CdI2-type HfSe<sub>2</sub>, uniaxial strain ε = -1.5% along [0001]
functional: HSE06+D3
electron band mass: 0.47 m0